Calculated properties

formula & symmetry & system & functional & remark & surface energy [J/m2] \\
\hline
FeNi3ZnAl3 & P4mm & (110) surface, 6.2 Å film & SevenNet-0 (machine-learned potential) & - & 1.5 \\
Cu2InAlO4 & P-3m1 & (10-10) surface, 8.0 Å film & LDA & doubtful: it includes the strain energy of another functional's geometry & 0.8 \\
CrCo2Al & Fm-3m & (110) surface, 6.0 Å film & PET-OMat-S (machine-learned potential) & - & 2.3 \\
AlRuTi2 & P4/mmm & (110) slab, 6.6 Å slab & MACE-MPA-0 (machine-learned potential) & - & 1.8 \\
KCsF2 & P4/mmm & (110) slab, 11.4 Å slab & PBEsol+D3(BJ) & doubtful: it includes the strain energy of another functional's geometry & 0.3 \\
HgZnSe2 & R3m & (11-20) surface, 6.2 Å film & r2SCAN & - & 0.3 \\
L10 PtCo & P4/mmm & (110) slab, 9.4 Å slab & MEAM (force field) & - & 2.4 \\
CuNi & C2/m & (001) slab, 4.2 Å slab & r2SCAN+rVV10 & doubtful: it includes the strain energy of another functional's geometry & 2.4 \\
YCN & C2/m & (010) slab, 5.6 Å slab & SevenNet-l3i5 (machine-learned potential) & - & 1.0 \\
YFeNiSi2 & I-4m2 & (100) surface, 5.8 Å film & PBEsol & doubtful & 2.3 \\
BeGeAs2 & R3m & (11-20) slab, 9.7 Å slab & PET-MAD-S 1.6 (machine-learned potential) & - & 0.9 \\
NiPdSi2 & P2_1 & (100) slab, 9.1 Å slab & WC & doubtful: it includes the strain energy of another functional's geometry & 1.3 \\